First-principles data

Formula & Case & Functional & Remark & Result \\
\hline
α-cristobalite SiO2(101) with 4.9 single silanols per nm² & reaction O-SiH2(NEt2)* + N2O → O-SiH(NEt2)(OH)* + N2 (oxidant's insertion; following O-H* + SiH2(NEt2)2 → O-SiH2(NEt2)* + HNEt2; the grafted Si is bonded to one O of the surface), 1.63 nm² cell & r2SCAN+rVV10 & - & Bader charge of the reacting Si atom at the transition state 3.09 e; Bader charge of the reacting H atom at the transition state -0.45 e; Bader charge of the reacting N atom at the transition state 0.09 e; Bader charge of the reacting O atom at the transition state -0.61 e \\
β-Si3N4(0001) with 6.0 NH2 and 6.0 NH per nm² & etch step (*N)2(*NH)SiF + H2O(g) → (*N)2SiF(OH)···*NH2 (H2O adding across the Si-N back bond (to *NH); biaxially strained by +2%), 1.56 nm² cell & r2SCAN+rVV10 & charges from the smooth valence density & Bader charge of the reacting Si atom at the transition state 3.14 e; Bader charge of the reacting N atom at the transition state -1.92 e; Bader charge of the reacting O atom at the transition state -1.41 e; Bader charge of the reacting H atom at the transition state 0.58 e \\
bare TiN(100) facet & reaction SiH4 → SiH3* + H* (dissociative adsorption), surface cell area 1.16 nm² & r2SCAN+rVV10 & its electronic state is in doubt & Bader charge of the reacting Si atom at the transition state 1.65 e; Bader charge of the reacting H atom at the transition state -0.48 e \\
non-crystalline HfO$_{2}$ with 6.7 surface OH groups per square nanometer & reaction O-[C3H9Si]* + MoO2Cl2 → O-MoOCl2(O[C3H9Si])* at a full inhibitor layer of (dimethylamino)trimethylsilane (bound by SiMe3(NMe2) + H* → SiC3H9* + C2H7N; 2.5 per nm²), 1.19 nm² surface unit cell & r2SCAN+rVV10 & an unconfirmed saddle; one patch of a glass that a learned potential made & Bader charge of the reacting Si atom at the transition state 3.02 e; Bader charge of the reacting Mo atom at the transition state 2.61 e \\
OH/4H-SiC(0001) (one OH on every first-layer Si) & reaction O-H* + SiMe3(NMe2) → O-SiMe3* + HNMe2 (SiMe3(NMe2) = (dimethylamino)trimethylsilane), 0.98 nm² surface unit cell & r2SCAN+rVV10 & on the hexagonally stacked one of this polytype's two terraces & Bader charge of the reacting Si atom at the transition state 2.99 e; Bader charge of the reacting N atom at the transition state -1.20 e \\
non-crystalline Al$_{2}$O$_{3}$ with 7.2 surface OH groups per square nanometer & reaction O-H* + SiH3(nBu) → O-SiH2(nBu)* + H2 (SiH3(nBu) = butylsilane), 1.11 nm² surface unit cell & r2SCAN+rVV10 & one patch of a glass that a learned potential made; the slab has a lower form & Bader charge of the reacting Si atom at the transition state 2.96 e \\
amorphous Si$_{2}$N$_{2}$O surface terminated with 1.7 NH$_{2}$, 3.4 OH and 3.4 NH groups per nm² & reaction aniline → NHPh* + H* (by N-H scission, opening one of the surface's Si-N bonds), 1.18 nm² surface unit cell & r2SCAN+rVV10 & one patch of a glass that a learned potential made; the slab has a lower form & Bader charge of the reacting Si atom at the transition state 3.15 e; Bader charge of the reacting H atom at the transition state 0.51 e \\
W(110) (clean surface) & reaction SiH2(NEt2)2 → SiH(NEt2)2* + H* (SiH2(NEt2)2 = bis(diethylamino)silane), 1.13 nm² surface unit cell & r2SCAN+rVV10 & - & Bader charge of the reacting Si atom at the transition state 1.89 e; Bader charge of the reacting H atom at the transition state -0.39 e \\
non-crystalline Ta$_{2}$O$_{5}$ with 4.7 surface OH groups per square nanometer & reaction C4H12NSi* + H2O → C4H13NOSi + H* at a full inhibitor layer of bis(dimethylamino)dimethylsilane (bound by SiMe2(NMe2)2 + H* → SiC4H12N* + C2H7N; 3.1 per nm²), 1.27 nm² surface unit cell & r2SCAN+rVV10 & one patch of a glass that a learned potential made; the slab has a lower form & Bader charge of the reacting Si atom at the transition state 3.06 e; Bader charge of the reacting H atom at the transition state 0.67 e \\
clean C54-TiSi$_{2}$(001) surface & reaction aniline → C6H6N* + H* (by C-H scission), 1.57 nm² surface unit cell & r2SCAN+rVV10 & the slab has a lower form & Bader charge of the reacting Si atom at the transition state 0.23 e; Bader charge of the reacting C atom at the transition state -0.60 e; Bader charge of the reacting H atom at the transition state -0.23 e \\